Computed values

Task: estimate the GGA-PBEsol result for Al-substituting Ta at the [001] symmetric tilt Σ5 (310) grain boundary in CsCl-type RuAl (one solute atom per 0.84 nm²) (remark: not checked against measurements).
Answer: impurity segregation energy at the most favourable site with respect to a substitutional lattice site in bulk RuAl (negative = exothermic) 0.29 eV